Calculations on Zr3InB [Pm-3m] with PBEsol yield a D(E) averaged from about 0.4 eV below to about 0.4 eV above EF of 0.588 states/eV per atom, a Voigt–Reuss–Hill shear modulus of 82.37 GPa, a Hill Young's modulus EH of 201.6 GPa, a C11 of 266.4 GPa, a C12 of 49.27 GPa and a C44 of 68.40 GPa.
Calculations on Sc4As2PSe [No. 123] with r²SCAN yield a D(E) averaged from about 0.4 eV below to about 0.4 eV above EF of 0.244 states/eV per atom, a Voigt–Reuss–Hill shear modulus of 65.25 GPa, a Hill Young's modulus EH of 159.4 GPa, a mixing energy relative to Sc4As3Se and Sc4P3Se in the Pm-3m structure of 5.629 meV per atom, a Poisson's ratio from the Hill-averaged bulk and shear moduli of 0.222 and a speed of sound (longitudinal, polycrystalline) of 6.320 km/s.
Calculations on SrPdIn4 [No. 11] with r²SCAN yield a D(E) averaged from about 0.4 eV below to about 0.4 eV above EF of 0.375 states/eV per atom.
Calculations on a Pt_Ag× center (site 5 of 7) in PtPdAg14 [No. 38] (32-atom cell) with HSE03 yield a D(E) averaged from about 0.4 eV below to about 0.4 eV above EF of 0.288 states/eV per atom.
Calculations on a Va_Sn× center (next to 6 Cu and 2 Ni) in AgCuNiSn [No. 166] (32-atom cell) with v2-sregTM yield a D(E) averaged from about 0.4 eV below to about 0.4 eV above EF of 0.419 states/eV per atom.
With HSE06, we obtain for a Va_Hf× center (site 3 of 3) in Hf3Zr2C3N2 [No. 1] (30-atom cell) a D(E) averaged from about 0.4 eV below to about 0.4 eV above EF of 0.105 states/eV per atom.
With r²SCAN, we obtain for O substituting for C in Si3C [P-6m2] (1 in 8) a D(E) averaged from about 0.4 eV below to about 0.4 eV above EF of 0.090 states/eV per atom.
With vdW-DF2, we obtain for an Al_Ag× center in AgCu2Al2 [No. 127] (40-atom cell) a D(E) averaged from about 0.4 eV below to about 0.4 eV above EF of 0.295 states/eV per atom.
With EV93, we obtain for a Va_S× center (next to 2 Co) in CsYbCoS3 [No. 63] (36-atom cell) (remark: 4f moments left out) a D(E) averaged from about 0.4 eV below to about 0.4 eV above EF of 0.496 states/eV per atom, a spin polarization near the Fermi level of -3.31 %, a net spin magnetisation per cell of 10.51 μ_B and a maximum site-projected spin moment of 1.960 μ_B.
With r²SCAN, we obtain for a Co_Al× center in kappa-Co3AlC (35-atom cell) a D(E) averaged from about 0.4 eV below to about 0.4 eV above EF of 0.485 states/eV per atom, a spin polarization near the Fermi level of -13.78 %, a net spin magnetisation per cell of 22.25 μ_B and a maximum site-projected spin moment of 2.209 μ_B.
With LDA, we obtain for TaMo2WSe8 [No. 25] a D(E) averaged from about 0.4 eV below to about 0.4 eV above EF of 0.333 states/eV per atom.
Calculations on Ti2CuAl3 [No. 156] with r²SCAN+rVV10 yield a D(E) averaged from about 0.4 eV below to about 0.4 eV above EF of 0.659 states/eV per atom.
Calculations on a B_i× center in La2Nb2O5S2 [No. 139] (33-atom cell) with HSE06 yield a D(E) averaged from about 0.4 eV below to about 0.4 eV above EF of 0.058 states/eV per atom.
Calculations on LaCu3Ni2 [No. 191] with SCAN+rVV10 yield a D(E) averaged from about 0.4 eV below to about 0.4 eV above EF of 0.420 states/eV per atom.
With PBEsol, we obtain for an In_Au center in Co2AuSn [No. 47] (under +1% of biaxial strain in the (100) plane ({110} on the underlying tetragonal axes), 25% In) a D(E) averaged from about 0.4 eV below to about 0.4 eV above EF of 1.135 states/eV per atom, a spin polarization near the Fermi level of -26.43 %, a net spin magnetisation per cell of 2.422 μ_B and a maximum site-projected spin moment of 0.344 μ_B.
With r²SCAN, we obtain for RuPtGa2 [No. 123] a D(E) averaged from about 0.4 eV below to about 0.4 eV above EF of 0.289 states/eV per atom.
Calculations on ScZrRh2 [No. 123] with r²SCAN yield a D(E) averaged from about 0.4 eV below to about 0.4 eV above EF of 0.711 states/eV per atom.
Calculations on MgScRhPt [No. 111] with r²SCAN yield a D(E) averaged from about 0.4 eV below to about 0.4 eV above EF of 0.344 states/eV per atom.
With r²SCAN+SOC, we obtain for Nb3W3Mo [No. 8] a D(E) averaged from about 0.4 eV below to about 0.4 eV above EF of 0.594 states/eV per atom.
With LDA, we obtain for a Va_Pt× center (next to 2 S, 2 Se and 2 Te) in Pt5S4Se3Te3 [No. 1] (30-atom cell) (remark: doubtful: the cell, or its vacuum, may be too small for this result) a D(E) averaged from about 0.4 eV below to about 0.4 eV above EF of 0.270 states/eV per atom.
Calculations on Ca3Pt7Al2 [No. 12] with PBEsol yield a D(E) averaged from about 0.4 eV below to about 0.4 eV above EF of 0.439 states/eV per atom.
Calculations on Sb substituting for Ag in Zr2AgSe4 [I41/amd] (1 in 4) with r²SCAN yield a D(E) averaged from about 0.4 eV below to about 0.4 eV above EF of 0.558 states/eV per atom.
Calculations on Hf4Mn [No. 87] with HSE06 yield a D(E) averaged from about 0.4 eV below to about 0.4 eV above EF of 0.679 states/eV per atom.
With PBEsol, we obtain for a H_i× center in LaNiCu11 [No. 2] (26-atom cell) a D(E) averaged from about 0.4 eV below to about 0.4 eV above EF of 0.366 states/eV per atom.
Calculations on YNi4GaAl2 [No. 166] with r²SCAN (remark: doubtful: the average over energy may be far from the value at the Fermi level itself, and can even change the other way) yield a D(E) averaged from about 0.4 eV below to about 0.4 eV above EF of 0.466 states/eV per atom.
Calculations on a substitutional vanadium impurity at the Mo site in beta-Mn-type Mo3Al2C (1 in 12) with HSE06 (remark: doubtful: the cells may differ in a second way, such as a distortion that only some of them made, so their differences needn't come from the stated change) yield a D(E) averaged from about 0.4 eV below to about 0.4 eV above EF of 0.441 states/eV per atom.
With r²SCAN+SOC, we obtain for AgSnBi [No. 166] a D(E) averaged from about 0.4 eV below to about 0.4 eV above EF of 0.307 states/eV per atom.
Calculations on a Fe_Pt center in PtNiAl3 [No. 156] (1 in 6) with PBEsol yield a D(E) averaged from about 0.4 eV below to about 0.4 eV above EF of 0.317 states/eV per atom.
Calculations on a Hf_U center in UTl3 [No. 221] (1 in 8) with HSE06 yield a D(E) averaged from about 0.4 eV below to about 0.4 eV above EF of 0.405 states/eV per atom, a spin polarization near the Fermi level of 6.58 %, a net spin magnetisation per cell of 3.259 μ_B and a maximum site-projected spin moment of 2.800 μ_B.
Calculations on CrSb3S8 [No. 166] with TM yield a D(E) averaged from about 0.4 eV below to about 0.4 eV above EF of 0.312 states/eV per atom, a spin polarization near the Fermi level of -8.34 % and a maximum site-projected spin moment of 2.433 μ_B.
Calculations on a N_i× center in WAlN2 [No. 156] (32-atom cell) with r²SCAN yield a D(E) averaged from about 0.4 eV below to about 0.4 eV above EF of 0.182 states/eV per atom.
With AM05, we obtain for Y2Ir2O7 [Fd-3m] a D(E) averaged from about 0.4 eV below to about 0.4 eV above EF of 0.428 states/eV per atom.